Simulation summary

[r2SCAN] TaWSe5 (space group C2/c): volumetric mass density = 7.223 g/cm3, mean nearest-neighbour (NN) spacing = 2.452 Å, a = 10.62 Å, b = 7.803 Å, lattice parameter c = 9.146 Å, angle between the a and c axes of the conventional cell = 112.8 deg
[r2SCAN+D3(BJ)] HfZrMoSe6 (space group R3): volumetric mass density = 6.486 g/cm3, mean nearest-neighbour (NN) spacing = 2.618 Å, a = 6.346 Å, lattice parameter c = 18.48 Å, average of the 6 shortest interatomic distances from the Mo site = 2.606 Å
[r2SCAN] Ta2VSiC4 (space group P3m1): volumetric mass density = 8.072 g/cm3, mean nearest-neighbour (NN) spacing = 1.969 Å, a = 3.260 Å, lattice parameter c = 10.93 Å, average of the 4 shortest interatomic distances from the V site = 1.979 Å
[PBEsol] CoPd3 (space group Pmmn): volumetric mass density = 11.39 g/cm3, mean nearest-neighbour (NN) spacing = 2.658 Å, a = 4.386 Å, b = 5.379 Å, lattice parameter c = 4.673 Å, average of the 12 shortest interatomic distances from the Pd site = 2.693 Å
[r2SCAN] Ga3In2N4Sb (space group Cm): volumetric mass density = 6.515 g/cm3, mean nearest-neighbour (NN) spacing = 2.063 Å, a = 11.67 Å, b = 3.495 Å, lattice parameter c = 8.859 Å, angle between the a and c axes of the conventional cell = 119.6 deg
[r2SCAN] Pb2Hg2STe3 (space group P3m1): volumetric mass density = 6.806 g/cm3, mean nearest-neighbour (NN) spacing = 2.866 Å, a = 4.481 Å, lattice parameter c = 17.26 Å, average of the 4 shortest interatomic distances from the Pb site = 3.116 Å
[PBEsol] Ni7Ag2 (space group P-62m): volumetric mass density = 9.607 g/cm3, mean nearest-neighbour (NN) spacing = 2.413 Å, a = 7.032 Å, lattice parameter c = 2.529 Å, average of the 11 shortest interatomic distances from the Ag site = 2.592 Å
[HSE06] Rb2Li4UO6 (space group P-3m1): volumetric mass density = 4.849 g/cm3, mean nearest-neighbour (NN) spacing = 2.197 Å, a = 6.086 Å, lattice parameter c = 5.686 Å, average of the 3 shortest interatomic distances from the Rb site = 2.693 Å